formula, space group, system, theory, shortest bromine-nickel distance [Å], shortest bromine-silicon distance [Å], distance from Br to the nearest ideal Si lattice site (vacant) [Å]
Ni3Si, Pm-3m, "Br trapped at a vacancy of Ni, Br next to 11 Ni and 1 Si, one Si atom moved from its own site to a site of Ni", r2SCAN meta-GGA, 2.37, 2.76, 0.23